First-principles data

GFN1-xTB (tight binding) predicts that a V_Ge (q = 0) center (site 2 of 10) in Ge₁₀SiC [Cm, no. 8] (calculated in a cell of 36 atoms) (remark: doubtful: the average over energy may be far from the value at the Fermi level itself, and can even change the other way) has a density of states within about 0.4 eV of the Fermi energy of 0.212 states/eV per atom.
MACE-MPA-0 (machine-learned potential) gives a Siᵢ (q = 0) center in Ge₅Si [P2/m, no. 10] (supercell size: 72 atoms, chemical potential limit: Si-rich) a defect formation enthalpy ΔHf of 2.75 eV.